Computed values

antifluorite lithia, -1.5% isotropic strain within the (110) plane by LDA -> strain energy 2.422 meV per atom, average in-plane normal stress (+ tensile, − compressive) -3.495 GPa